DFT results

| Formula | Symmetry | Theory | Result |
|---|---|---|---|
| tetragonal Au3 Ba2 Ge4 Zn1 | P-4m2, No. 115 | DFT (r2SCAN) | resistivity–mean free path product along the worst axis 43.6 ×10⁻¹⁶ Ω m² |
| tetragonal As1 La1 P1 Rh2 | P4/nmm, No. 129 | DFT (r2SCAN) | resistivity–mean free path product along the worst axis 38.7 ×10⁻¹⁶ Ω m² |
| orthorhombic Ba1 Ge2 Ir1 | Cmcm, No. 63 | DFT (r2SCAN) | resistivity–mean free path product along the worst axis 39.3 ×10⁻¹⁶ Ω m² |
| tetragonal Mg5 Pd3 | I4/mcm, No. 140 | DFT (r2SCAN) | resistivity–mean free path product along the worst axis 13.4 ×10⁻¹⁶ Ω m² |
| orthorhombic Al2 Pd3 Sr1 | Cmcm, No. 63 | DFT (r2SCAN) | resistivity–mean free path product along the worst axis 28.7 ×10⁻¹⁶ Ω m² |
| tetragonal Au4 Sc1 | I4/m, No. 87 | DFT (r2SCAN) | resistivity–mean free path product along the worst axis 16.9 ×10⁻¹⁶ Ω m² |
| NiCu5Zn | Cm | DFT (r2SCAN) | resistivity–mean free path product along the worst axis 7.92 ×10⁻¹⁶ Ω m² |
| monoclinic Ca1 Ge3 Pt2 | C2/m, No. 12 | DFT (r2SCAN) | resistivity–mean free path product along the worst axis 55.3 ×10⁻¹⁶ Ω m² |
| monoclinic N3 Ta4 Y2 Zn3 | C2/c, No. 15 | DFT (r2SCAN) | resistivity–mean free path product along the worst axis 30.2 ×10⁻¹⁶ Ω m² |
| tetragonal Ba5 In1 Mg4 | P4/mmm, No. 123 | DFT (r2SCAN) | resistivity–mean free path product along the worst axis 37.9 ×10⁻¹⁶ Ω m² |
| orthorhombic Ho5 In4 Pd2 | Pbam, No. 55 | DFT (r2SCAN) | resistivity–mean free path product along the worst axis 43.8 ×10⁻¹⁶ Ω m² |
| PuTe2 | P4/nmm | r²SCAN+rVV10 | resistivity–mean free path product along the worst axis 377 ×10⁻¹⁶ Ω m²; spin polarization of the current -53 % |
| YMo2Fe10 | Immm | DFT (r2SCAN) | resistivity–mean free path product along the worst axis 23.1 ×10⁻¹⁶ Ω m²; spin polarization of the current 16 % |
| tetragonal Au2 Mg1 Ni1 | P4/mmm, No. 123 | DFT (r2SCAN) | resistivity–mean free path product along the worst axis 26.8 ×10⁻¹⁶ Ω m² |
| Fe3Co3Ga2 | Pmmm | DFT (r2SCAN) | resistivity–mean free path product along the worst axis 16.4 ×10⁻¹⁶ Ω m²; spin polarization of the current 81 % |
| monoclinic Ca3 Cu1 Ni1 | P21/m, No. 11 | DFT (r2SCAN) | resistivity–mean free path product along the worst axis 36.4 ×10⁻¹⁶ Ω m² |
| monoclinic In1 Ir2 Mg8 | C2/m, No. 12 | DFT (r2SCAN) | resistivity–mean free path product along the worst axis 25.2 ×10⁻¹⁶ Ω m² |
| orthorhombic Al3 Ga1 Mn1 | Imma, No. 74 | DFT (r2SCAN) | resistivity–mean free path product along the worst axis 31.6 ×10⁻¹⁶ Ω m² |
| orthorhombic As1 Sb3 Sc4 | Cmmm, No. 65 | DFT (r2SCAN) | resistivity–mean free path product along the worst axis 65.1 ×10⁻¹⁶ Ω m² |
| tetragonal Ga7 La2 Mg1 | P-4m2, No. 115 | DFT (r2SCAN) | resistivity–mean free path product along the worst axis 17.6 ×10⁻¹⁶ Ω m² |
| Ca2Ag2Ge | C2/m | DFT (r2SCAN) | resistivity–mean free path product along the worst axis 39.1 ×10⁻¹⁶ Ω m² |
| trigonal As1 C1 Nb1 V1 | P-3m1, No. 164 | DFT (r2SCAN) | resistivity–mean free path product along the worst axis 13.5 ×10⁻¹⁶ Ω m² |
| WPt12Zn3 | P4/mmm | DFT (r2SCAN) | resistivity–mean free path product along the worst axis 24.1 ×10⁻¹⁶ Ω m² |
| Au4ZnGa2 | R-3m | DFT (r2SCAN) | resistivity–mean free path product along the worst axis 11.8 ×10⁻¹⁶ Ω m² |